First-principles data

| crystal | space group | case | method | remark | ²⁹Si isotropic hyperfine coupling constant [MHz] | axial component b of the ²⁹Si hyperfine tensor (A∥ = a + 2b) [MHz] |
|---|---|---|---|---|---|---|
| diamond cubic elemental silicon | Fd-3m | aluminum–vacancy pair (Al(Si)–Vac(Si)), charge 0, spin 1/2, about C2h symmetry, nucleus: Si with 4 Si at 2.36 to 2.39 Å, 4.0 Å from the atom with the most spin, mean of 2 alike | r²SCAN on HSE06 geometries | sensitive to the k-mesh; the isotropic part lacks core polarization | -8.41 | -1.87 |